{"formula": "Ni₇Cu₅(0001) slab", "sg": "P6₃, No. 173", "xc": "r2SCAN", "remark": "on the NiCu2 side of (0001), with the saddle 0.38 eV below the gas", "r2SCAN activation energy for H₂ dissociation from the gas phase [eV]": 0}